DFT results

## intralayer interstitial Mo in free-standing monolayer MoSe2 (2H phase)
r2SCAN+rVV10+SOC results
remark: such values missed their lab check
charge-state transition level (2+/+) referenced to the VBM: -0.26 eV
charge-state transition level (2+/+) under the CBM: 1.72 eV
ε(+2/+1) − E_vac: -5.74 eV

## amorphous SiO2 with 4.1 OH per nm², reaction O-H* + Ru(cymene)(chd) → O-Ru(chd)(cymene·H)* (Ru(cymene)(chd) = (1,3-cyclohexadiene)(p-cymene)ruthenium) at a full inhibitor layer of acetic acid (bound by AcOH + OH* → C2H3O2* + H2O; 3.4 per nm²), 1.45 nm² cell
r2SCAN+rVV10 results
remark: an unconfirmed saddle; one patch of a glass that a learned potential made; the slab has a lower form
QTAIM charge of the reacting O atom at the transition state: -1.50 e
QTAIM charge of the reacting H atom at the transition state: 0.37 e
QTAIM charge of the reacting Ru atom at the transition state: 0.81 e
QTAIM charge of the reacting C atom at the transition state: -0.26 e

## monoclinic HfO2 (#14), chromium-on-hafnium substitution, total magnetic moment 3 μB for q = -1 and 4 μB for q = -2
HISS results
remark: such values missed their lab check
Franck–Condon energy EFC in final charge state -1, from the ground-state geometry of initial charge state -2: 2.18 eV
Franck–Condon energy EFC in final charge state -2, from the ground-state geometry of initial charge state -1: 1.53 eV

## 4H-SiC (P63mc), vacancy of Si, 4H polytype, charge -3, spin 1/2, on the quasi-cubic site of Si, about Cs symmetry, nucleus: Si with 4 C at 1.83 to 1.91 Å, 1.83 Å from the atom with the most spin, mean of 2 alike
DD-PBE0 on HSE06 geometries results
atomic spin population (Voronoi partitioning): 0.007 electrons

## Al (#225), hydrogen interstitial at a coherent twin boundary (CTB) lying on (111)
r2SCAN (VASP) results
Q_Bader(H), lowest-energy fault site: -1.2 e
d_min(H–Al) at the minimum-energy site in the fault: 1.808 Å
Bader charge on H in the bulk-like region far from the fault: -1.2 e
shortest H–Al bond length far from the fault: 1.847 Å
V_rel (far from the fault): 3.9 Å³

## Cu (#225), substitutional-interstitial Ta-C pair (Ta on the Cu site), supercell, N_sites = 108
RPBE on rescaled r2SCAN geometries results
remark: not checked against measurements; only an order of magnitude, with no vibrational entropy
common logarithm of the equilibrium pair formation constant at 100 °C (pairs over the product of unbound solutes, each normalised per host atom, at infinite dilution): 14.0
common logarithm of the equilibrium pair formation constant at 400 °C (pairs over the product of unbound solutes, each normalised per host atom, at infinite dilution): 8.1

## amorphous InGaZnO4 with 6.9 OH per nm², reaction O-H* + O-Ti(OiPr)3* → (O)2Ti(OiPr)2* + iPrOH (later ligand exchange; following O-H* + Ti(OiPr)4 → O-Ti(OiPr)3* + iPrOH; the grafted Ti is bonded to one O and one OH of the surface), 1.16 nm² cell
r2SCAN+rVV10 results
remark: this method missed its lab check on barriers; a higher saddle may lie on the way; one patch of a glass that a learned potential made
E_act: 0.66 eV
energy barrier of the reverse surface reaction, from adsorbed products: 0.54 eV
overall kinetic barrier for reaction and desorption (largest cumulative climb between any state and a later one): 1.09 eV

## gas-phase dissociation SiMe2I2 → SiMeI2 + CH3
ωB97M-V//ωB97X-D3(BJ) results
remark: not checked against measurements
D_0: 3.86 eV

## amorphous oxide of In and Ga in the atomic ratio 1:2, Ga atom (bonded to 6 O at 1.87 to 2.13 Å), defect-free quenched configuration #2
r2SCAN with semicore states results
remark: such values missed their lab check; a learned potential made the glass
⁷¹Ga QCC (C_Q): -26.2 MHz

## a-InGaZnO (In:Ga:Zn = 5:1:6), In atom (bonded to 4 O; 3.89 Å from the defect) at an O vacancy (charge +2; the missing O was bonded to 2 In and 1 Ga; nearest metals In at 2.2 Å, Ga at 2.5 Å, Zn at 3.2 Å, Zn at 3.3 Å and In at 3.3 Å)
r2SCAN results
remark: such values missed their lab check, which had only other elements; a learned potential made the glass; includes a lasting rearrangement of the glass; the sign means little, as η is near 1
¹¹⁵In C_Q: -184 MHz
asymmetry parameter of the nuclear quadrupole interaction: 0.93

## gas-phase ligand exchange Rh(acac)3 + BH3 → RhH(acac)2 + BH2OC(CH3)(CHC(CH3)(O)), acac: acetylacetonate
PW6B95-D3(BJ)//ωB97X-D3(BJ) results
remark: not checked against measurements
reaction enthalpy ΔHr (298 K): -124.2 kJ mol⁻¹

## polar orthorhombic (Pca21) Hf0.5Zr0.5O2 with Ca on 3.12% of the cation sites and compensating vacancies on 1.56% of the O sites, clamped to the polar phase's (001) plane at +1% biaxial strain, in its own lowest orientation, one quasi-random Zr16Hf15CaO63 cell
PBEsol results
remark: not checked against measurements
min(apc, bpc, cpc): 5.015 Å
intermediate pseudocubic lattice parameter: 5.089 Å
longest pseudocubic axis: 5.297 Å